Computed values

According to PBEsol on rescaled r2SCAN geometries, iodine in an interstitial position in cubic W (Im-3m, cubic) (lowest-energy site, I coordinated by 9 W, host W pushed off lattice sites, relative to I2 gas) (remark: not checked against measurements; the small cell strains the interstitial, raising its energy) has a heat of solution without zero-point correction of 13.75 eV and a dissolution energy with r2SCAN zero-point correction of 13.79 eV. At the PBEsol on r2SCAN geometries level, an extra Au atom in amorphous TiN (relaxed from the largest voids, mean over sites) (remark: not checked against measurements; a learned potential made the glass; the glass settled further at some sites) shows a solution energy referenced to bulk Au of 1.25 eV. According to r2SCAN+rVV10 on rescaled r2SCAN geometries, C trapped at a vacancy of Rh in RhAl (Pm-3m) (C next to 4 Al and 1 Rh, including the vacancy's formation, C taken from diamond, removed Rh referred to the pure element) (remark: not checked against measurements) has a heat of solution without zero-point correction of 5.21 eV. At the rev-vdW-DF2 on r2SCAN+rVV10 geometries level, one Xe atom in amorphous porous organosilicate (SiCOH) with a 2:3 molar ratio of methyl groups to silicon (Si27C18O45H54 structural model) (lowest-energy site in one cell, centered 3.01 Å from the nearest atom of the pristine glass, shortest contact Xe–H 3.25 Å) (remark: not checked against measurements; the glass is a bond-switching model) shows an energy of solution from the gas phase (negative if energetically favourable) of -0.24 eV. At the RPBE on r2SCAN geometries level, an aluminum dopant on a silicon site in orthorhombic NiSi (Pnma, orthorhombic) (remark: not checked against measurements) shows a dissolution energy of Al with elemental bulk Al and Si as reference states of -0.18 eV. According to RPBE on r2SCAN geometries, an additional iridium atom in the amorphous Ni60Nb40 matrix (seeded in the largest open-volume sites and relaxed, site-averaged) (remark: not checked against measurements; a learned potential made the glass) has a solution energy referenced to bulk Ir of -0.51 eV and an E_sol(TS) of the lowest-barrier hop, ref. bulk Ir of 0.90 eV. According to r²SCAN, a magnesium dopant on a silicon site in tetragonal WSi2 (I4/mmm, tetragonal) (rich conditions defined by equilibrium with the elemental solids or by vacancy formation energies falling to zero, other intermetallic or compound phases disregarded) (remark: not checked against measurements; may not be converged with the cell's size) has a dissolution energy of Mg from bulk Mg (W-rich) of 0.70 eV and a dissolution energy of Mg from bulk Mg (Si-rich) of 1.17 eV. At the PBEsol on r2SCAN geometries level, a ruthenium dopant on a tantalum site in hexagonal TaN (P-6m2, hexagonal) (remark: not checked against measurements) shows a dissolution energy of Ru with elemental bulk Ru and Ta as reference states of 3.83 eV. At the DD-PBE0 on r2SCAN geometries level, an additional scandium atom in the amorphous SiO2 matrix (charge +3, Fermi level at the gap centre, ⟨lowest-energy site⟩ averaged over the simulation cells) (remark: not checked against measurements; a learned potential made the glass) shows a formation energy with μ_Sc set to the energy of an isolated Sc atom of -3.62 eV. According to rev-vdW-DF2 on r2SCAN+rVV10 geometries, one NH3 molecule in H-containing amorphous SiBCN (8 at.% H, simulated as Si28B24N54C8H10) (lowest-energy site in one cell, centered 2.24 Å from the nearest atom of the pristine glass, shortest contact N–Si 2.05 Å) (remark: not checked against measurements; the glass is a bond-switching model; for the intact gas, which may also react with the glass) has an energy of solution from the gas phase (negative if energetically favourable) of -1.32 eV. At the RPBE on r2SCAN geometries level, copper in an interstitial position in trigonal W2C (P-31m, trigonal) (remark: not checked against measurements) shows a solution energy of Cu relative to bulk Cu of 3.46 eV. At the PBEsol on r2SCAN geometries level, an additional nickel atom in the amorphous CaMgSi2O6 matrix (charge +1, Fermi level at the gap centre, ⟨lowest-energy site⟩ averaged over the simulation cells) (remark: not checked against measurements; a learned potential made the glass) shows a solution energy referenced to bulk Ni of 1.90 eV and a formation energy with μ_Ni set to the energy of an isolated Ni atom of -3.56 eV.